Simulation summary

crystal  space group  system  method  remark  surface energy [J/m^2]
monoclinic TiMo2(010) surface  P21/m  film 6.6 angstroms in thickness  DFT-PBE  doubtful: it includes the strain energy of another functional's geometry  2.60